## ZrO2(-111) (monoclinic, hydroxylated, bridging OH at 4.5 nm⁻²), S atom (in CH3O3S; bonded to 3 O and C) of reacted MeSO3H (split into CH3O3S (on Zr) and H (on O)), areal coverage of 0.75 per square nanometer
r²SCAN ΔSCF on r²SCAN+rVV10 geometries results
remark: its lab check passed, but had no case like this; other products may be lower
core-level S 2p3/2 binding energy (from the vacuum level of the adsorbate-free surface, calibrated to one measured line): 173.59 eV

## Ru(0001), with a quarter layer of O in hcp hollows (2×2), S atom (bonded to H and C, and to Ru of the surface; donating an H bond to O) of intact adsorbed EtSH, coverage 0.99 per nm²
PBEsol ΔSCF on r²SCAN+rVV10 geometries results
remark: its lab check passed, but had no case like this
core-level S 2p3/2 binding energy (from the Fermi level, calibrated to one measured line): 163.27 eV

## β-Si3N4(0001) with 6.0 NH2 and 6.0 NH per nm², S atom (bonded to N and Si of the surface; accepting an H bond from N) of reacted atomic S (turned into H2NS (with NH2 from the slab, on Si)), coverage 0.67 per nm²
PBEsol ΔSCF on r²SCAN+rVV10 geometries results
remark: its lab check passed, but had no case like this; other products may be lower
core-level S 2p3/2 binding energy (from the vacuum level of the adsorbate-free surface, calibrated to one measured line): 166.77 eV

## gaseous thionyl chloride (SOCl2), S atom (bonded to O and 2 Cl), isolated, in vacuum
HSE06 ΔSCF on r²SCAN+rVV10 geometries results
core-level S 2p3/2 binding energy (from the vacuum level, calibrated to one measured line): 174.58 eV
core-level S 2p3/2 binding-energy shift (relative to S bonded to 2 H in gaseous H2S): 4.38 eV